Simulation summary

3C-SiC (space group F-43m), Na on Si's site by DD-RSH-CAM (remark: further charges may be stable) → zero phonon line (hole capture at charge -1) 1.91 eV, relaxation energy (hole capture at charge -1) 0.35 eV, mean phonon energy (hole capture at charge -1) 76 meV, lower bound on the Huang Rhys factor (hole capture at charge -1) 4.6, classical barrier to nonradiative capture (hole capture at charge -1) 1.75 eV, emission peak if radiative (hole capture at charge -1) 1.56 eV
wurtzite cadmium selenide (space group #186), Se on the Cd site by HSE06 hybrid DFT → zero phonon line (electron capture at charge +1) 1.14 eV, relaxation energy (electron capture at charge +1) 0.57 eV, mean phonon energy (electron capture at charge +1) 20 meV, lower bound on the Huang Rhys factor (electron capture at charge +1) 28.9, classical barrier to nonradiative capture (electron capture at charge +1) 0.14 eV, emission peak if radiative (electron capture at charge +1) 0.57 eV
Bi2MgO4 (space group C2/m), Bi vacancy by r2SCAN with HSE06 band edges → zero phonon line (electron capture at charge -2) 2.02 eV, relaxation energy (electron capture at charge -2) 1.13 eV, mean phonon energy (electron capture at charge -2) 40 meV, lower bound on the Huang Rhys factor (electron capture at charge -2) 28.4, classical barrier to nonradiative capture (electron capture at charge -2) 0.18 eV, emission peak if radiative (electron capture at charge -2) 0.89 eV
Li2Ti6O13 (lithium hexatitanate) (space group #12), interstitial H atom by r2SCAN with HSE06 band edges → zero phonon line (hole capture at charge 0) 3.92 eV, relaxation energy (hole capture at charge 0) 0.74 eV, mean phonon energy (hole capture at charge 0) 90 meV, lower bound on the Huang Rhys factor (hole capture at charge 0) 8.2, classical barrier to nonradiative capture (hole capture at charge 0) 3.44 eV, emission peak if radiative (hole capture at charge 0) 3.18 eV